| Formula | Theory | Result |
|---|---|---|
| the reaction CH3NH* → CH2NH* + H* on Mo(111) | rev-vdW-DF2 | C-H distance in the transition state (breaking bond) 1.56 Å; magnitude of the transition state's imaginary frequency (rigid slab) 932 cm-1; net Bader charge on the adsorbate in the transition state -0.67 e; zero-point correction to the forward barrier -0.14 eV |
| surface reaction CCCHO(ads) + O(ads) → CCCO(ads) + OH(ads) on Ru(10-15) | rev-vdW-DF2 | C-H distance in the transition state (breaking bond) 1.63 Å; H-O distance in the transition state (forming bond) 1.07 Å; magnitude of the transition state's imaginary frequency (rigid slab) 299 cm-1; net Bader charge on the adsorbate in the transition state -1.64 e; zero-point correction to the forward barrier -0.14 eV |
| CH2CCCHCHC(ads) → CHCCCHCHC(ads) + H(ads) on the Ir(211) surface | rev-vdW-DF2 | C-H distance in the transition state (breaking bond) 1.46 Å; magnitude of the transition state's imaginary frequency (rigid slab) 765 cm-1; net Bader charge on the adsorbate in the transition state -0.76 e; zero-point correction to the forward barrier -0.14 eV |
| the reaction CH3CH(CH)OH* → CH3C(CH)OH* + H* on Rh(111) | rev-vdW-DF2 | C-H distance in the transition state (breaking bond) 1.57 Å; magnitude of the transition state's imaginary frequency (rigid slab) 754 cm-1; net Bader charge on the adsorbate in the transition state -0.10 e; zero-point correction to the forward barrier -0.17 eV |